First-principles data

Formula; Symmetry; Case; Functional; Remark; Result
BiSbSe3; P21/m; -; r2SCAN+D3(BJ)-ATM; -; enthalpy of formation -0.31 eV atom⁻¹
Sn₃SSe₅; P3m1; -; rVV10; doubtful: the gap is so narrow that the bands may be inverted; mh* (harmonic average over directions) 0.560 m_0
CdLaYAl; F4̄3m; in the MgLaYAl lattice; PET-MAD-S 1.6 (machine-learned potential); without LO-TO splitting; maximum zone-center phonon frequency (no LO-TO splitting) 185 cm-1
K₂NaP; F4̄3m; -; HSE06; -; calculated band gap 1.58 eV
V₂Co₃Al; P4/mmm; -; WC; doubtful: it includes the strain energy of another functional's geometry; enthalpy of formation -0.29 eV atom⁻¹
Cs₂SrCdCl₆; Fm3̄m; -; r²SCAN; doubtful: two programs disagree under PBEsol; mh* (harmonic average over directions) 1.898 m_0
HfMoCu; P4/nmm; -; GGA-PBEsol; -; density of states within about 0.2 eV of the Fermi energy 0.453 states/eV per atom
SrTaN2; R-3m; -; BEEF-vdW; -; "density of states within about 0.2 eV of the Fermi energy 0.371 states/eV per atom; mean Fermi velocity ⟨vF⟩ 5.352 10⁵ m/s"